First-principles data

At the RPBE level, scandium trialuminide (Al3Sc) [Pm-3m, cubic] (L1₂, sheared along [001] on (110), normal and other shear stresses relaxed) shows a true shear stress (at 21% shear strain) of 11.4 GPa.
At the transition-state theory on rev-vdW-DF2//r²SCAN+rVV10 level, the reaction NH3 → NH2* + H* (dissociative adsorption) on bare Pd(111) facet (in-plane supercell area 1.05 nm²) (remark: r2SCAN+rVV10 missed its lab check on barriers; its electronic state is in doubt) shows a log10 of the rate of crossing the barrier in s⁻¹ (from the gas at 1 Torr, per free site, 200 °C) of -1.1, a log10 of the rate of crossing the barrier in s⁻¹ (from the gas at 1 Torr, per free site, 300 °C) of -0.4, a log10 of the rate of crossing the barrier in s⁻¹ (from the gas at 1 Torr, per free site, 400 °C) of 0.2, a log10 of the rate constant of crossing the barrier in s⁻¹ (from the adsorbed state, 100 °C) of -4.3, a log10 of the rate constant of crossing the barrier in s⁻¹ (from the adsorbed state, 200 °C) of -0.7 and a log10 of the rate constant of crossing the barrier in s⁻¹ (from the adsorbed state, 300 °C) of 1.7.
According to PBEsol (partly with r²SCAN force constants) + T-matrix and Boltzmann transport, interstitial Co in zinc-blende BP [F-43m] (charge +1, 2 unpaired electrons, no free-carrier scattering, 1e20 defects/cm³) (remark: the same calculation in r2SCAN missed its lab check on dopants that give free carriers; leaves out scattering by the defect's spin or reorientation; from a small supercell, whose images affect the defect strongly) has a lattice thermal conductivity at 200 K of 287 W/(m K), a lattice thermal conductivity at 400 K of 135 W/(m K) and a lattice thermal conductivity at 600 K of 95.0 W/(m K).
At the r²SCAN level, an O atom (bonded to 3 In at 2.02 to 2.04 Å) in amorphous indium-zinc oxide (5:1 In:Zn) (defect-free, melt-quenched sample 7) (remark: such values missed their lab check; a learned potential made the glass) shows a quadrupole coupling C_Q of ¹⁷O of 5.75 MHz and a field-gradient asymmetry η of 0.14.
At the ωB97X-D3(BJ) level, gaseous PdF(acac) (name: (acetylacetonato)fluoropalladium) shows a Pd-F distance of 1.891 Å, a Pd-O distance (center to ligand) of 1.964 Å, a smallest F-Pd-O angle of 93 degrees, a largest F-Pd-O angle of 172 degrees and a O-Pd-O angle of 95 degrees.
According to HSE, Sc on Si's site next to interstitial O in 4H-SiC [P63mc] (4H polytype, charge +1, spin 1, on the quasi-cubic site of Si, about C1 symmetry, nucleus: Sc with 1 O at 2.03 Å and 5 C at 2.08 to 2.63 Å, part of the defect, 2.48 Å from the atom with the most spin) (remark: transition-metal guests' couplings missed their lab check; the ground state is unsure; the orbital term is left out, and may be large) has a principal ⁴⁵Sc hyperfine value (smallest in size) of 22.1 MHz, a principal ⁴⁵Sc hyperfine value (middle in size) of -22.3 MHz, a principal ⁴⁵Sc hyperfine value (largest in size) of -28.9 MHz and a core-polarization part of the isotropic ⁴⁵Sc hyperfine coupling of -11.8 MHz.
At the transition-state theory on r²SCAN+rVV10 level, the reaction Ge2H6(g) → GeH3* + GeH3* (dissociative adsorption) at the two atoms of one dimer (bare Si and bare Si) on otherwise H-covered Si0.75Ge0.25(001)-2×1 (2.41 nm² cell) (remark: this method missed its lab check on barriers; a lower path may exist; a structure isn't fully relaxed; one random arrangement of the alloy) shows a log10 of the rate constant of crossing the barrier in s⁻¹ (from the adsorbed state, 800 °C) of 9.5 and a log10 of the rate constant of crossing the barrier in s⁻¹ (from the adsorbed state, 1000 °C) of 10.1.
At the r²SCAN level, N on O's site next to N on O's site in HfO2 [Pca21] (charge +3, at a 3-fold site of O and a 4-fold site of O, C1 symmetry, atom: the other of the defect's two N, with 1 N and 2 Hf as neighbours) shows an on-site force constant (stiffest axis, with all other atoms held) of 93.0 eV/Å², an on-site force constant (middle axis, with all other atoms held) of 17.2 eV/Å² and an on-site force constant (softest axis, with all other atoms held) of 5.33 eV/Å².
According to PW6B95-D3(BJ)//ωB97X-D3(BJ), the gas-phase formation of WH4Cl2 and HCl from WH3Cl3 and H2 by protonolysis (remark: the same calculation in ωB97M-V missed its lab check on activation energies; a lower saddle may exist) has an activation enthalpy at 298 K (from separated reactants, singlet path) of 126.5 kJ/mol.
According to r²SCAN + harmonic transition-state theory, a dangling bond on Si bonded to two O and one Ge, near the interface between SiO2 and the underlying Ge(001) (1.1 Å into the amorphous SiO2 from interface 2, total charge 0, reaction: Si• + HCl → Si-Cl + H) (remark: one path at one site in one model; the products have a lower arrangement; only H's modes are counted, with one too many at the saddle; no tunnelling; not checked against measurements) has a kinetic isotope effect on the reverse rate, hydrogen over deuterium (at 125 °C) of 0.7 and a kinetic isotope effect on the reverse rate, hydrogen over deuterium (at 400 °C) of 0.8.
According to HSE06 on r²SCAN geometries, cubic SiC (3C, F-43m) with 6.25% of the silicon atoms replaced by sulfur (3.0×10²¹ cm⁻³) (neutral dopants in a periodic supercell, lattice constants fixed at the undoped r2SCAN values, 3m site symmetry, without SOC) (remark: not checked against measurements; another form is close in energy, and other methods may prefer it) has a calculated gap between the doped cell's filled and empty bands (at the sampled k-points) of 0.874 eV.
According to ωB97M-V//r²SCAN+rVV10, the reaction Zn* + 2 F* + 2 Htfac(g) → Zn vacancy + Zn(tfac)2(g) + 2 HF(g) (tfac = trifluoroacetylacetonate) at a top Zn atom (originally bonded to 5 F) on ZnF2(110) (1.65 nm² cell) (remark: r2SCAN+rVV10 missed its lab check on which materials etch) has an overall reaction energy per atom removed of 2.62 eV.